We ran DD-r²SCAN on the (P(Si)–H(i)) defect complex in beta-silicon nitride (total magnetization (μB): 0 for q = +2, 1 for q = +1, metastable minimum for q = +2) (remark: a lower electronic state was found; it has rearranged away from the named sites; one charge is never the lowest (negative U); the pair isn't bound at some charges; one vibration describes it poorly; from an extrapolated curve; such values missed their lab check) and found that its Huang–Rhys factor on the q = +1 potential energy surface, starting from the q = +2 structure is 38.